Computed values

At the r2SCAN level, a C dangling bond (backed by three Si) with P in place of the C near the interface of SiO2 on the polar faces of 4H-SiC (0.9 Å into the 4H-SiC from interface 2, the C face, (000-1), of 4H-SiC against SiO2) (remark: one site in one model; not checked against measurements) shows a passivation reaction energy (negative if exothermic) exchanging atoms with black P and graphite (Fermi level at mid-gap of 4H-SiC) of -0.96 eV.